bare TiN(100), reaction C5H13O2Si* + H2O → C5H14O3Si + H* at a full inhibitor layer of trimethoxy(propyl)silane (bound by Si(nPr)(OMe)3 → SiC5H13O2* + CH3O*; 1.7 per nm²), 1.78 nm² cell, gas at 10 Pa; transition-state theory on rev-vdW-DF2//r2SCAN+rVV10 (remark: r2SCAN+rVV10 missed its lab check on layers' densities and losses; other bonds change too); Arrhenius activation energy of the reaction from the adsorbed state (250 °C) 1.53 eV; log10 of the rate constant of the reaction from the adsorbed state in s⁻¹ (250 °C) -1.6; log10 of the reaction probability per collision (250 °C) -13.9
bare W(110), reaction [C3H5O]* + HfCl4 → Cl* + [C3H5O]HfCl3 at a full inhibitor layer of acetone (bound by acetone → C3H5O* + ½ H2; 4.7 per nm²), 1.48 nm² cell, gas at 10 Pa; transition-state theory on optB88-vdW//r2SCAN+rVV10 (remark: not checked against measurements; from a constrained structure, not a true saddle; the top may be a constrained point on the way into the layer; with estimated vibrations); Arrhenius activation energy of the reaction from the adsorbed state (250 °C) 0.11 eV; log10 of the rate constant of the reaction from the adsorbed state in s⁻¹ (250 °C) 10.2; log10 of the reaction probability per collision (250 °C) -2.0
a-SiO₂ in the dried state (surface concentration of free OH: 1.4/nm²) with Si sites that are strained and exposed, reaction O-H* + Hf(NMe2)4 → O-Hf(NMe2)3* + HNMe2 (Hf(NMe2)4 = tetrakis(dimethylamido)hafnium) at a full inhibitor layer of aniline (bound by aniline → C6H6N* + H*; 1.4 per nm²), 1.45 nm² supercell, gas pressure 10 Pa; transition-state theory on r2SCAN+rVV10 (remark: not checked against measurements; from a constrained structure, not a true saddle; one patch of a glass that a learned potential made; the slab has a lower form; with estimated vibrations); Arrhenius activation energy of the reaction from the adsorbed state (250 °C) 0.71 eV; log10 of the rate constant of the reaction from the adsorbed state in s⁻¹ (250 °C) 6.3; log10 of the reverse rate constant in s⁻¹ (250 °C) 7.8; log10 of the reaction probability per collision (250 °C) 0.0
bare Ru(0001), reaction Ru(EtCp)2 → C14H17Ru* + H* (by C-H scission; Ru(EtCp)2 = bis(ethylcyclopentadienyl)ruthenium) at a full inhibitor layer of 1-hexene (bound by BuCHCH2 → C6H11* + ½ H2; 4.4 per nm²), less one molecule per cell,, 1.57 nm² cell, gas at 10 Pa; transition-state theory on rev-vdW-DF2//r2SCAN+rVV10 (remark: not checked against measurements; an unconfirmed saddle; with estimated vibrations); Arrhenius activation energy of the reaction from the adsorbed state (250 °C) 0.52 eV; log10 of the rate constant of the reaction from the adsorbed state in s⁻¹ (250 °C) 7.8; log10 of the reverse rate constant in s⁻¹ (250 °C) 7.3; log10 of the reaction probability per collision (250 °C) -3.0
bare (111) face of copper, reaction [C5H4N]* + Ru(PhEt)(Et-chd) → [C5H4N]Ru(PhEt)* + Et-chd (Ru(PhEt)(Et-chd) = (1-ethyl-1,4-cyclohexadiene)(ethylbenzene)ruthenium) at a full inhibitor layer of pyridine (bound by pyridine → C5H4N* + ½ H2; 4.7 per nm²), 1.48 nm² supercell, gas pressure 10 Pa; transition-state theory on optB88-vdW//r2SCAN+rVV10 (remark: not checked against measurements; a surface atom is drawn up, over an unknown barrier; from a constrained structure, not a true saddle; with estimated vibrations); Arrhenius activation energy of the reaction from the adsorbed state (250 °C) 3.22 eV; log10 of the rate constant of the reaction from the adsorbed state in s⁻¹ (250 °C) -15.1; log10 of the reaction probability per collision (250 °C) -26.6
a-HfO₂ with an OH site density of 6.7 sites/nm², reaction [C7H17NO2Si]H* + Hf(NMe2)4 → [C7H17NO2Si]Hf(NMe2)3* + HNMe2 (Hf(NMe2)4 = tetrakis(dimethylamido)hafnium) at a full inhibitor layer of (3-aminopropyl)triethoxysilane (bound by APTES + H* → SiC7H18NO2* + C2H6O; 1.7 per nm²), 1.19 nm² supercell, gas pressure 10 Pa; transition-state theory on r2SCAN+rVV10 (remark: not checked against measurements; one patch of a glass that a learned potential made; with estimated vibrations); Arrhenius activation energy of the reaction from the adsorbed state (250 °C) 0.61 eV; log10 of the prefactor of the reaction from the adsorbed state in s⁻¹ (250 °C) 12.1; log10 of the rate constant of the reaction from the adsorbed state in s⁻¹ (250 °C) 6.2; log10 of the reaction probability per collision (250 °C) -6.4